First-principles data

When Hf3TiO8 (I-42m) is calculated with PBE0 (remark: doubtful: it includes the strain energy of another functional's geometry), the energy of mixing ΔE_mix (reference states: HfO2 and TiO2, both in space group P42/nmc) is -31.66 meV per atom.

We ran PBEsol+U on hafnium titanate (I4_1/a) (remark: doubtful: the cell and its end members may not have kept one structure) and found that its energy of mixing ΔE_mix (reference states: HfO2 and TiO2, both in space group P42/nmc) is -59.39 meV per atom.

When HfTi3O8 (I-42m) is calculated with MACE-MPA-0 (machine-learned potential) (remark: doubtful: the cell and its end members may not have kept one structure), the energy of mixing ΔE_mix (reference states: HfO2 and TiO2, both in space group P42/nmc) is -5.331 meV per atom.